tungsten [Im-3m], vacancy-mediated Li diffusion, W-site substitutional–vacancy pair, vacancy also on the W site; r²SCAN (remark: this method missed its lab check on differences between solutes); diffusion activation energy at the equilibrium vacancy concentration: 5.45 eV; Q at fixed vacancy concentration: 1.84 eV